Simulation summary

formula & space group & functional & remark & alloy formation enthalpy from the Cm parent compounds Li$_2$CdGeSe$_3$Te and Ag$_2$CdGeSe$_3$Te [meV per atom] \\
\hline
LiAgCdGeSe$_3$Te & #1 & WC & doubtful: it includes the strain energy of another functional's geometry & -1.440 \\